{"compound": "defect chalcopyrite In2ZnTe4(100) slab", "method": "r2SCAN", "γ_surf [J m⁻²]": 0.38}